First-principles data

Compound & Space group & System & Method & Mean separation of the defect's carbon atom from 3 neighbouring carbon atoms [angstrom] \\
\hline
4H-silicon carbide & P63mc & pair made of a carbon-on-silicon antisite and carbon-site chlorine (C(Si)–Cl(C)), 4H structure, net charge 0, Cs-symmetric geometry & HSE06 at r²SCAN's lattice & 1.607 \\